Q: What does r²SCAN give for Ca<sub>3</sub>La<sub>3</sub>Sb<sub>4</sub> (space group #129)?
A: The highest magnetic moment on any atom is 0.12 μB, the magnetisation μ<sub>0M</sub> is 0.00 T, the magnitude of the spin polarization at the Fermi level is 19 % and the energy of the lowest non-ferromagnetic order relative to the ferromagnetic state is 38.1 meV per magnetic atom.

Q: What does r²SCAN+U give for La<sub>2</sub>NiAlO<sub>6</sub> (space group #12)?
A: The highest magnetic moment on any atom is 1.03 μB, the magnetisation μ<sub>0M</sub> is 0.10 T and the energy of the lowest non-ferromagnetic order relative to the ferromagnetic state is 2 meV per magnetic atom.

Q: What does r²SCAN+U+rVV10 give for Cs<sub>7</sub>Fe<sub>2</sub>Cl<sub>11</sub> (space group #12)?
A: The highest magnetic moment on any atom is 3.60 μB, the magnetisation μ<sub>0M</sub> is 0.00 T and the energy of the lowest non-ferromagnetic order relative to the ferromagnetic state is -1 meV per magnetic atom.

Q: What does r²SCAN give for Cr<sub>2</sub>VO<sub>4</sub>(AsO<sub>4</sub>) (space group #38)?
A: The highest magnetic moment on any atom is 2.35 μB, the magnetisation μ<sub>0M</sub> is 0.00 T and the energy of the lowest non-ferromagnetic order relative to the ferromagnetic state is -15 meV per magnetic atom.

In the lab, BaFeF4 (Cmc21) shows an ordered moment of 4.2 μB (for Fe).
Task: estimate the r²SCAN+rVV10 result for BaFeF<sub>4</sub> (space group #36).
Answer: highest magnetic moment on any atom 3.36 μB, magnetisation μ<sub>0M</sub> 0.00 T and energy of the lowest non-ferromagnetic order relative to the ferromagnetic state -33 meV per magnetic atom

Q: What does r²SCAN give for Y7Sc2P (space group R-3m)?
A: The highest magnetic moment on any atom is 0.56 μB, the magnetisation μ<sub>0M</sub> is 0.00 T, the magnitude of the spin polarization at the Fermi level is 0.0 % and the energy of the lowest non-ferromagnetic order relative to the ferromagnetic state is -10 meV per magnetic atom.

Task: estimate the r²SCAN+U result for AgCrF<sub>6</sub> (space group #2).
Answer: highest magnetic moment on any atom 1.57 μB and magnetisation μ<sub>0M</sub> 0.11 T

Q: What does r²SCAN+U+rVV10 give for Fe(OH)Cl (space group #36)?
A: The highest magnetic moment on any atom is 3.46 μB, the magnetisation μ<sub>0M</sub> is 0.00 T and the energy of the lowest non-ferromagnetic order relative to the ferromagnetic state is -1 meV per magnetic atom.

Q: What does r²SCAN give for MoFeLi₂O₆ (space group R3, no. 146)?
A: The highest magnetic moment on any atom is 3.67 μB, the magnetisation μ<sub>0M</sub> is 0.00 T and the energy of the lowest non-ferromagnetic order relative to the ferromagnetic state is -17 meV per magnetic atom.

Q: What does r²SCAN+U give for Mn<sub>4</sub>VO<sub>5</sub> (space group #71)?
A: The highest magnetic moment on any atom is 4.25 μB.

Task: estimate the r²SCAN result for Co₂NaS₂ (space group I4/mmm, no. 139).
Answer: highest magnetic moment on any atom 2.18 μB, magnetisation μ<sub>0M</sub> 0.00 T, magnitude of the spin polarization at the Fermi level 0.0 % and energy of the lowest non-ferromagnetic order relative to the ferromagnetic state -6 meV per magnetic atom

Q: What does r²SCAN+U give for LiNiF<sub>4</sub> (space group #35)?
A: The highest magnetic moment on any atom is 2.22 μB and the magnetisation μ<sub>0M</sub> is 0.32 T.